At the rev-vdW-DF2 level, an ordered monolayer of the phosphonic acid C4H11O3P (R-PO(OH)2 → RPO3H* + ½ H2, R = butyl) on clean Mo(110) (coverage 4.09 molecules nm⁻², 2 per surface cell) shows a n(gauche) for the tail bonds of 0 per cell, an average number of bonds to the surface of 3 per molecule and a mean d(O_mol–Mo_surf) of 2.28 Å.
At the r2SCAN level, the 10 O atoms (those within 4 Å of the defect) at an O vacancy holding one H (charge +1; as H on metal; the missing O was bonded to 2 In and 1 Ga; nearest metals Ga at 1.8 Å, In at 2.3 Å, In at 2.4 Å, Ga at 3.3 Å and In at 3.4 Å) in low-density a-InGaZnO4 (ρ = 5.24 g/cm³) (remark: not checked against measurements; a learned potential made the glass; without the cell's charged background, about 0.2 eV higher per unit of positive charge) shows a mean O 1s binding energy shift in the initial-state approximation, relative to the same atoms without the defect of 0.16 eV.
According to PBE0-D3(BJ), the gas-phase reaction Se(OMe)2 + NH3 → Se(NH2)(OMe) + MeOH (remark: not checked against measurements; the barrier from the reactants' complex may be much higher) has an enthalpy of activation at 298 K (one step, relative to separated reactants) of 119.0 kJ/mol and a ΔS‡ (298 K, 1 bar), one step, relative to separated reactants of -156 J/(mol K).
At the r2SCAN+rVV10//rev-vdW-DF2 level, the reaction CH2C(O)CHC(CH2)O* → CH2CCHC(CH2)O* + O* on Si-terminated PtSi(011) (axes b < a < c) (remark: the same calculation in rev-vdW-DF2 missed its lab check; the barrier may be too low, as DFT didn't follow the whole path) shows an ETS − EIS, with the adsorbed reactant as initial state of 1.71 eV.